According to HISS + transition-state theory with a kT/h prefactor, a C dangling bond (backed by three Si, a C adatom over a second-layer C) near the interface of nitrided SiO2 on the polar faces of 4H-SiC (0.5 Å into the amorphous SiO2 from interface 1, the Si face, (0001), of 4H-SiC against nitrided SiO2, total charge +1, reaction: C-H + H on an anion → bare C + H2) (remark: one path at one site in one model; the bonds that change differ from those named; an end point may not be fully relaxed; more than one step, with one saddle converged; the same calculation in HSE06 missed its lab check) has a log10 of the zero-point-corrected reverse rate per second (at 125 °C) of -0.6 and a log10 of the zero-point-corrected reverse rate per second (at 400 °C) of 5.2.
At the HISS + transition-state theory with a kT/h prefactor level, a near-interface V_O at Si(001)/SiO2, interface model 2 (5.0 Å into the amorphous SiO2 from interface 1, total charge +1, reaction: Si-H-Si → Si-Si + H on a nearby anion) (remark: one path at one site in one model; the products have a lower arrangement; not checked against measurements) shows a log10 of the zero-point-corrected reverse rate per second (at 125 °C) of -2.4 and a log10 of the zero-point-corrected reverse rate per second (at 400 °C) of 4.1.